Simulation summary

rev-vdW-DF2//r2SCAN+rVV10 gives the reaction [C4H4N]* + Mo(CO)6 → [C4H4N]Mo(CO)5* + CO at a full inhibitor layer of pyrrole (bound by pyrrole → C4H4N* + ½ H2; 3.9 per nm²) on clean TiN(100) (1.78 nm² supercell) (remark: not checked against measurements; other bonds change too) an adsorbed-product state energy with respect to the isolated reactants of 0.48 eV and a ΔE$_{r}$ for non-interacting reactants going to non-interacting products of 0.49 eV. optB88-vdW//r2SCAN+rVV10 predicts that the reaction Hf(NMe2)4 → Hf(NMe2)3* + NMe2* (Hf(NMe2)4 = tetrakis(dimethylamido)hafnium) at a full inhibitor layer of (dimethylamino)trimethylsilane (bound by SiMe3(NMe2) → SiC5H14N* + ½ H2; 2.2 per nm²) on Ru (10$\bar{1}$0), bare (0.92 nm² supercell) (remark: not checked against measurements; its electronic state is in doubt; r2SCAN+rVV10's magnetism here may be an artefact; the inhibitors move aside, over an unknown barrier) has an adsorbed-product state energy with respect to the isolated reactants of 0.76 eV. rev-vdW-DF2//r2SCAN+rVV10 predicts that the reaction [C5H7O2]* + Hf(MeCp)2Me2 → Me* + [C5H7O2]Hf(MeCp)2Me* (Hf(MeCp)2Me2 = dimethylbis(methylcyclopentadienyl)hafnium) at a full inhibitor layer of acetylacetone (enol) (bound by Hacac + OH* → C5H7O2* + H2O; 3.3 per nm²), less one molecule per cell, on amorphous HfO2 with 6.7 OH per nm² (1.19 nm² cell) (remark: not checked against measurements; one patch of a glass that a learned potential made) has an adsorbed-product state energy with respect to the isolated reactants of 0.46 eV. ωB97M-V//r2SCAN+rVV10 predicts that the reaction MoOCl4 → MoOCl3* + Cl* (opening one of the surface's Si-O bonds) on amorphous SiO2 with 4.1 F per nm² (1.45 nm² cell) (remark: not checked against measurements; one patch of a glass that a learned potential made; the slab has a lower form) has an adsorbed-product state energy with respect to the isolated reactants of -0.56 eV.